Calculations on the Pb_{Na} defect (4-fold site) in monoclinic Ga2Na2O2SSe (space group Pm, monoclinic) (1 in 8) with TASK yield a total spin moment per cell of 1 Bohr magnetons and a maximum local spin moment of 0.310 Bohr magnetons.
Calculations on the Si_{P} defect (site 3 of 3) in tetragonal Al3NP2 (space group P-4m2, tetragonal) (1 in 16) with DFT-PBEsol (remark: doubtful) yield a total spin moment per cell of 0.111 Bohr magnetons and a maximum local spin moment of 0.033 Bohr magnetons.
With DFT (LDA), we obtain for the Ca_{Y} defect in cubic Y2SrO4 (space group Fd-3m, cubic) (1 in 8) (remark: doubtful: the moment doesn't fit the electron count, so bands are partly filled on this k-mesh) a total spin moment per cell of 0.707 Bohr magnetons and a maximum local spin moment of 0.071 Bohr magnetons.
Calculations on the Fe_{Ti} defect in geikielite (TiMgO3) (1 in 8) with DFT-HSE06 (remark: doubtful: the run may have ended in a false, metastable or unconverged electronic or spin state) yield a total spin moment per cell of 2 Bohr magnetons and a maximum local spin moment of 2.097 Bohr magnetons.
With DFT (LDA), we obtain for Sb substituting for Se in Be2SeTe (space group P-4m2) (1 in 16) (remark: doubtful) a total spin moment per cell of 0.262 Bohr magnetons and a maximum local spin moment of 0.046 Bohr magnetons.
With DFT-PBEsol, we obtain for the Ag_{W} defect in hexagonal WO3 (space group P6/mmm, hexagonal) (1 in 6) (remark: doubtful: the moment doesn't fit the electron count, so bands are partly filled on this k-mesh) a total spin moment per cell of 0.683 Bohr magnetons and a maximum local spin moment of 0.062 Bohr magnetons.
Calculations on the neutral V_{P} defect (next to 1 Ga and 3 In) in trigonal Ga3InP2As2 (space group P3m1, trigonal) (32-atom cell) with DFT-PBEsol (remark: doubtful) yield a total spin moment per cell of 0.453 Bohr magnetons and a maximum local spin moment of 0.047 Bohr magnetons.
With DFT-PBEsol, we obtain for the Mo_{P} defect in enargite-type Cu3PSe4 (1 in 4) a total spin moment per cell of 0.926 Bohr magnetons and a maximum local spin moment of 0.568 Bohr magnetons.
Calculations on the Al_{Ir} defect in rhombohedral IrCa4O6 (space group R-3c, rhombohedral) (1 in 4) with DFT-PBEsol yield a total spin moment per cell of 4 Bohr magnetons and a maximum local spin moment of 0.648 Bohr magnetons.
With DFT-r2SCAN, we obtain for the neutral Co_{N} defect in cubic CoNaK2N6O12 (space group Fm-3, cubic) (44-atom cell) a total spin moment per cell of 2 Bohr magnetons and a maximum local spin moment of 1.474 Bohr magnetons.
Calculations on the In_{Ti} defect (site 1 of 2) in trigonal Ti2HfSiC4 (space group P3m1, trigonal) (1 in 8) with DFT-r2SCAN yield a total spin moment per cell of 1 Bohr magnetons and a maximum local spin moment of 0.114 Bohr magnetons.
Calculations on Sb substituting for Te (site 5 of 6) in MgZn5Te6 (space group P3m1) (1 in 18) with rSCAN (remark: doubtful) yield a total spin moment per cell of 0.333 Bohr magnetons and a maximum local spin moment of 0.054 Bohr magnetons.
With DFT-r2SCAN, we obtain for the neutral V_{Cr} defect in rhombohedral CrBiF6 (space group R-3, rhombohedral) (32-atom cell) a total spin moment per cell of 6 Bohr magnetons and a maximum local spin moment of 2.505 Bohr magnetons.
With HSE03, we obtain for the neutral V_{As} defect (next to 3 Al and 1 In) in rhombohedral AlInAsSb (space group R3m, rhombohedral) (32-atom cell) (remark: doubtful) a total spin moment per cell of 0.433 Bohr magnetons and a maximum local spin moment of 0.049 Bohr magnetons.
With GAM, we obtain for the H_{O} defect (site 1 of 3) in eta-UO3 (1 in 24) a total spin moment per cell of 1 Bohr magnetons and a maximum local spin moment of 0.595 Bohr magnetons.
With PBEsol+SOC, we obtain for the neutral V_{Hf} defect (site 1 of 2) in monoclinic SnHf3O8 (space group C2/m, monoclinic) (36-atom cell) a total spin moment per cell of 3.998 Bohr magnetons, a maximum local spin moment of 0.616 Bohr magnetons and a maximum absolute site-resolved orbital moment m_orb of 0.002 Bohr magnetons.
Calculations on Si substituting for Al in Al2Te3 (space group I41md) (1 in 12) with DFT-PBEsol (remark: doubtful) yield a total spin moment per cell of 0.333 Bohr magnetons and a maximum local spin moment of 0.058 Bohr magnetons.
Calculations on In substituting for Ge in La2GeMoO8 (space group I-4) (1 in 5) with DFT-PBEsol yield a total spin moment per cell of 1 Bohr magnetons and a maximum local spin moment of 0.105 Bohr magnetons.
With DFT-r2SCAN, we obtain for the Fe_{Pd} defect in L12 SnPd3 (1 in 24) (remark: doubtful: the moment doesn't fit the electron count, so bands are partly filled on this k-mesh) a total spin moment per cell of 3.083 Bohr magnetons and a maximum local spin moment of 3.268 Bohr magnetons.
Calculations on the Zn_{Pb} defect in pyrite-type PbO2 (space group Pa-3, cubic) (25% Zn) with optB88-vdW+U yield a total spin moment per cell of 2.016 Bohr magnetons and a maximum local spin moment of 0.285 Bohr magnetons.
Calculations on Zr substituting for La (site 1 of 2) in La2TaNbO8 (space group P2) (1 in 4) with WC yield a total spin moment per cell of 0.991 Bohr magnetons and a maximum local spin moment of 0.666 Bohr magnetons.
With DFT-r2SCAN, we obtain for the neutral Zn_{S} defect in monoclinic H2ZnSO5 (space group C2/c, monoclinic) (36-atom cell) a total spin moment per cell of 4 Bohr magnetons and a maximum local spin moment of 0.842 Bohr magnetons.
With rev-vdW-DF2, we obtain for the neutral Sn_{S} defect (next to 5 Pb) in orthorhombic SnPb3S4 (space group Amm2, orthorhombic) (24-atom cell) (remark: doubtful: the moment doesn't fit the electron count, so bands are partly filled on this k-mesh) a total spin moment per cell of 1.626 Bohr magnetons and a maximum local spin moment of 0.307 Bohr magnetons.
With DSH, we obtain for Sc substituting for Zn (site 2 of 3) in 6H-ZnS (space group P63mc) (1 in 18) a total spin moment per cell of 1 Bohr magnetons.